{"formula": "gas-phase electron-impact dissociative ionization e + ZrCl4(OH2) → ZrCl4⁺ + H2O + 2e", "xc": "r2SCAN-D4//ωB97X-D3(BJ)", "remark": "not checked against measurements", "thermodynamic threshold (T = 0 K) [eV]": 11.68}
{"formula": "Rh", "sg": "No. 225", "case": "B at an interstitial site, most stable site, B next to 6 Rh, B taken from B2H6 with release of H2", "xc": "PBEsol on rescaled r2SCAN geometries", "remark": "the same calculation in r2SCAN missed its lab check on heats of solution", "solution energy without ZPE correction [eV]": -0.07, "E_sol incl. r2SCAN ZPE [eV]": -0.39}
{"formula": "InGaZnO4 (indium gallium zinc oxide)", "sg": "No. 10", "case": "F at an interstitial site, Ga and Zn ordered in rows, charge 0, spin 1/2, about Cs symmetry, nucleus: In with 6 O at 2.16 to 2.25 Å, 5.15 Å from the atom with the most spin", "xc": "PBEsol on HSE06 geometries", "¹¹⁵In nuclear quadrupole coupling constant [MHz]": 200, "spin density integrated over the atom's Voronoi cell [electrons]": -0.001}
{"formula": "corundum (Al2O3)", "case": "Y replacing Al, neutral, 1e20 defects/cm³, averaged over directions", "xc": "r2SCAN + T-matrix and Boltzmann transport", "remark": "this method missed its lab check", "phonon thermal conductivity degradation (T = 300 K) [%]": 29, "excess thermal resistivity at 300 K [m K/kW]": 10}